Simulation summary

Crystal	Case	Theory	Remark	Quadrupole coupling C_Q of ⁶⁷Zn [MHz]
InGaZnO$_4$ in the amorphous state	Zn atom (bonded to 4 O; 3.99 Å from the defect) at interstitial H (charge -1; as a hydroxyl; nearest metals Zn at 2.4 Å, Ga at 2.4 Å, Zn at 2.5 Å, In at 2.7 Å and In at 2.8 Å)	HSE06 on r²SCAN geometries	such values missed their lab check; a learned potential made the glass; metals trap two of the electrons, and in HSE06 such forms are almost never as stable as charge +1	12.0